Calculated properties

[GGA-PBEsol] NaLiFe2P2 (space group P4mm), -1% biaxial strain in the (001) plane: a = 3.665 Å, c lattice constant = 6.519 Å, ρ = 3.861 g/cc, avg. NN distance rNN = 2.385 Å, minimum distance from Na to its nearest neighbors = 2.879 Å, largest Na–ligand distance in the first coordination shell = 3.665 Å
[GGA-PBEsol] CrNbCSi (space group R3m), -1.6% biaxial strain in the (0001) plane: a = 2.922 Å, c lattice constant = 19.42 Å, ρ = 6.418 g/cc, avg. NN distance rNN = 2.155 Å, minimum distance from C to its nearest neighbors = 1.932 Å, largest C–ligand distance in the first coordination shell = 2.163 Å
[GGA-PBE] PdAu4Cu3Sn4 (space group C2/m), +0.8% uniaxial strain along [010]: a = 5.859 Å, b = 13.29 Å, c lattice constant = 5.860 Å, ρ = 11.37 g/cc, avg. NN distance rNN = 2.737 Å, minimum distance from Cu to its nearest neighbors = 2.683 Å
[r2SCAN+D3(BJ)] WMo3S4Se4 (space group P3m1), -2% biaxial strain in the (0001) plane: a = 3.170 Å, c lattice constant = 25.56 Å, ρ = 6.838 g/cc, avg. NN distance rNN = 2.443 Å, minimum distance from Mo to its nearest neighbors = 2.392 Å, largest Mo–ligand distance in the first coordination shell = 2.509 Å
[GGA-PBE] In4AlAs5 (space group R3m): a = 4.312 Å, c lattice constant = 52.80 Å, ρ = 5.044 g/cc, avg. NN distance rNN = 2.614 Å
[GGA-PBEsol] Hf8Al4CN3 (space group P-3m1), +4.5% biaxial strain in the (0001) plane: a = 3.329 Å, c lattice constant = 27.51 Å, ρ = 9.998 g/cc, avg. NN distance rNN = 2.436 Å, minimum distance from Hf to its nearest neighbors = 2.261 Å, largest Hf–ligand distance in the first coordination shell = 2.277 Å
[GGA-PBEsol] HCrO2 (space group Pm), -1.2% uniaxial strain along [001]: a = 4.673 Å, b = 2.984 Å, c lattice constant = 5.004 Å, ρ = 4.266 g/cc, avg. NN distance rNN = 1.387 Å, minimum distance from Cr to its nearest neighbors = 1.973 Å [experiment: unstrained HCrO2 (bracewellite, Pnma): density = 4.286 g/cm³ (calculated from X-ray cell)]
[GGA-PBEsol] Ba2NdSbO6 (space group R-3): a = 6.054 Å, c lattice constant = 14.69 Å, ρ = 6.802 g/cc, avg. NN distance rNN = 2.191 Å, minimum distance from Ba to its nearest neighbors = 2.788 Å, largest Ba–ligand distance in the first coordination shell = 3.274 Å
[GGA-PBEsol] InGa4P2Sb3 (space group R3m): a = 4.197 Å, c lattice constant = 51.43 Å, ρ = 5.212 g/cc, avg. NN distance rNN = 2.490 Å, minimum distance from In to its nearest neighbors = 2.562 Å, largest In–ligand distance in the first coordination shell = 2.820 Å
[GGA-PBEsol] Pb4SnSe5 (space group I4/mmm), +2.4% biaxial strain in the (001) plane: a = 4.395 Å, c lattice constant = 30.27 Å, ρ = 7.626 g/cc, avg. NN distance rNN = 3.010 Å, minimum distance from Sn to its nearest neighbors = 2.974 Å, largest Sn–ligand distance in the first coordination shell = 3.108 Å
[GGA-PBE] Ge2SiC (space group P3m1), +3% biaxial strain in the (0001) plane: a = 3.696 Å, c lattice constant = 6.020 Å, ρ = 4.323 g/cc, avg. NN distance rNN = 2.153 Å, minimum distance from Si to its nearest neighbors = 2.338 Å, largest Si–ligand distance in the first coordination shell = 2.434 Å
[GGA-PBEsol] InScSTe2, two-dimensional (2D) nanosheet: a = 4.034 Å, avg. NN distance rNN = 2.738 Å, vertical distance between the top and bottom atoms = 6.504 Å, minimum distance from Te to its nearest neighbors = 2.807 Å, largest Te–ligand distance in the first coordination shell = 3.086 Å
[GGA-PBEsol] HfNiSi2 (space group Pmn21): a = 3.830 Å, b = 5.616 Å, c lattice constant = 5.128 Å, ρ = 8.832 g/cc, avg. NN distance rNN = 2.437 Å, minimum distance from Ni to its nearest neighbors = 2.349 Å
[GGA-PBE] BaSrZr2S6 (space group P-6m2), at 8 GPa: a = 6.529 Å, c lattice constant = 5.976 Å, ρ = 4.514 g/cc, avg. NN distance rNN = 2.664 Å, minimum distance from S to its nearest neighbors = 2.512 Å, largest S–ligand distance in the first coordination shell = 2.515 Å
[PBE+D3(BJ)] Al8SeS7 (space group P3m1), at 0.5 GPa: a = 3.560 Å, c lattice constant = 31.33 Å, ρ = 2.507 g/cc, avg. NN distance rNN = 2.327 Å, avg. NN distance at the Al site (4 neighbors) = 2.387 Å
[GGA-PBEsol] ZrSi2O6 (space group C2), +3.6% uniaxial strain along [010]: a = 9.885 Å, b = 5.072 Å, c lattice constant = 5.822 Å, ρ = 2.771 g/cc, avg. NN distance rNN = 1.669 Å, minimum distance from Zr to its nearest neighbors = 1.936 Å
[GGA-PBE] Ru2GeSi (space group Fm-3m): a = 5.977 Å, ρ = 9.421 g/cc, avg. NN distance rNN = 2.588 Å
[DFT-LDA] MgCdZn4S6 (space group R3m): a = 3.827 Å, c lattice constant = 56.84 Å, ρ = 4.082 g/cc, avg. NN distance rNN = 2.320 Å, minimum distance from S to its nearest neighbors = 2.288 Å, largest S–ligand distance in the first coordination shell = 2.483 Å
[GGA-PBEsol] Mg5Co9P7 (space group P-6): a = 9.090 Å, c lattice constant = 3.571 Å, ρ = 5.645 g/cc, avg. NN distance rNN = 2.275 Å, minimum distance from Mg to its nearest neighbors = 2.468 Å, largest Mg–ligand distance in the first coordination shell = 3.145 Å
[PBE+U] MgCuFeF6 (space group P321): a = 8.912 Å, c lattice constant = 4.726 Å
[GGA-PBEsol] Li2HfMoO6 (space group R3): a = 5.147 Å, c lattice constant = 13.77 Å, ρ = 6.062 g/cc, avg. NN distance rNN = 1.941 Å
[GGA-PBE] PdNiAuAg (space group Cm): a = 9.379 Å, b = 2.833 Å, c lattice constant = 4.787 Å, ρ = 12.58 g/cc, avg. NN distance rNN = 2.694 Å, cell angle beta (conventional cell) = 102.8 degrees
[r²SCAN] Sr3Zr2SnO9 (space group P4/mmm): a = 4.131 Å, c lattice constant = 12.33 Å, ρ = 5.588 g/cc, avg. NN distance rNN = 2.221 Å
[GGA-PBE] HfZrGe2O8 (space group I-4), +2% biaxial strain in the (001) plane: a = 4.999 Å, c lattice constant = 10.47 Å, ρ = 6.894 g/cc, avg. NN distance rNN = 1.873 Å, minimum distance from Hf to its nearest neighbors = 2.175 Å, largest Hf–ligand distance in the first coordination shell = 2.262 Å